First-principles data

compound; symmetry; theory; result
half-Heusler ScPtSb; F-43m; HSE06+D3; energy above competing phases -273 meV/atom
Na7CdBC57; P1; DFT-r2SCAN; "energy above competing phases 37 meV/atom; states at Fermi level 0.21 per eV per atom"
Li6Si2O7; P-421m; DFT-r2SCAN; energy above competing phases 16 meV/atom
Ba3CdNb2O9 (barium cadmium niobate); P-3m1; DFT-r2SCAN; energy above competing phases -40 meV/atom
MgIr2Al; Fm-3m; DFT-r2SCAN; "energy above competing phases -2 meV/atom; states at Fermi level 0.23 per eV per atom"
ThSbAs; I4/mmm; r²SCAN+rVV10; "energy above competing phases 26 meV/atom; states at Fermi level 0.26 per eV per atom"
Sc3ZrCu4; Im-3m; DFT-r2SCAN; "energy above competing phases 20 meV/atom; states at Fermi level 0.65 per eV per atom"
rubidium barium indium iodide (RbBaInI4); Cc; r²SCAN+rVV10; energy above competing phases 25 meV/atom
indium gallium aluminum antimonide (InGa2AlSb4); Pmn2_1; r²SCAN+rVV10; "energy above competing phases 23 meV/atom; cohesive energy 3.15 eV/atom"
ZrOF2·6H2O; P2/m; r²SCAN+rVV10; energy above competing phases 34 meV/atom
lead zinc tin sulfide (PbZn19Sn2S19); P3m1; DFT-r2SCAN; "energy above competing phases 34 meV/atom; cohesive energy 3.15 eV/atom"
As2S3 (arsenious sulfide); P2_1; r²SCAN+rVV10; energy above competing phases 11 meV/atom
Br2CsF; P4mm; r²SCAN+rVV10; energy above competing phases -6 meV/atom
Be2C6N6Os; P1; r²SCAN+rVV10; energy above competing phases 244 meV/atom
lanthanum ytterbium antimonide (La2Yb2Sb3); I-4; DFT-r2SCAN; "energy above competing phases 19 meV/atom; states at Fermi level 0.67 per eV per atom"
CuTe2 (copper ditelluride); P-3m1; r²SCAN+rVV10; "energy above competing phases 31 meV/atom; states at Fermi level 0.50 per eV per atom"
In2Sn17; P1; r²SCAN+rVV10; energy above competing phases 76 meV/atom
B2NSSc3; R3m; DFT-r2SCAN; "energy above competing phases 57 meV/atom; states at Fermi level 0.22 per eV per atom"
technetium carbide (Tc3C); R-3m; DFT-r2SCAN; "energy above competing phases 139 meV/atom; states at Fermi level 0.79 per eV per atom"
PbI2 (plumbous iodide); Pnma; r²SCAN+rVV10; energy above competing phases 40 meV/atom
KIO2F2 (potassium difluorodioxoiodate); P-4; DFT-r2SCAN; energy above competing phases 8 meV/atom
Ba3GeO12SrTi3; P2_1; DFT-r2SCAN; energy above competing phases 32 meV/atom
scandium molybdenum carbide (ScMoC2); Pmmn; DFT-r2SCAN; "energy above competing phases 27 meV/atom; states at Fermi level 0.52 per eV per atom"
B2CTc2; P6_3/mmc; DFT-r2SCAN; "energy above competing phases 42 meV/atom; states at Fermi level 0.23 per eV per atom"
YBC; C2/m; r²SCAN+rVV10; "energy above competing phases 31 meV/atom; states at Fermi level 0.20 per eV per atom"
Y2In4O9; P-3c1; DFT-r2SCAN; energy above competing phases 44 meV/atom
BiHLa4O9S3; Pm; DFT-r2SCAN; energy above competing phases 34 meV/atom
Zr2NbMoC4; P-6m2; DFT-r2SCAN; "energy above competing phases 41 meV/atom; states at Fermi level 0.42 per eV per atom"
Ti2BeAlB; Amm2; DFT-r2SCAN; energy above competing phases 17 meV/atom
intermetallic SrPd3Be2; P6/mmm; DFT-r2SCAN; energy above competing phases -18 meV/atom
barium lead sulfide (Ba3Pb5S8); R3m; r²SCAN+rVV10; energy above competing phases 15 meV/atom
GaHg2ITe3; P1; r²SCAN+rVV10; energy above competing phases 23 meV/atom